Computed values

MoWNi8 [P2/m] | PET-OMat-S (machine-learned potential) (remark: doubtful) | energy of mixing from MoNi4 and WNi4 in the R-3m structure -1.044 meV/atom